1. Al5PSb4 (space group I-4): AM05 calculated maximum gap around the Fermi energy 1.227 eV, calculated energy separation between the highest filled and lowest empty states 1.227 eV
2. MgBeSe2 (space group I-42d, #122): SevenNet-l3i5+D3(BJ) (machine-learned potential) bulk modulus B 64 GPa